Computed values

the gas-phase reaction HfF2(OH)2 → HfF(OH)2 + F was studied in PBE0-D3(BJ), where its r(Hf-F), leaving ligand, reactant geometry equals 1.904 Å, its Wiberg-Mayer bond order to the leaving group (total) equals 0.80, its relaxed stretching force constant of the bond being broken equals 401 N/m, its q_Bader(leaving ligand) in the reactant equals -0.72 e and its electronic dissociation energy to frozen fragments equals 673 kJ mol⁻¹.